Computed values

## rock-salt baria (space group Fm3̄m)
rev-vdW-DF2 results
elastic constant C33: 133 GPa
elastic constant C44: 34.3 GPa
elastic constant C66: 34.3 GPa
experimental value: C44 34.4 GPa (rocksalt)

## tetragonal zircon bismuth orthovanadate
revTPSS results
elastic constant C33: 279 GPa
elastic constant C44: 35.1 GPa
elastic constant C66: 9.8 GPa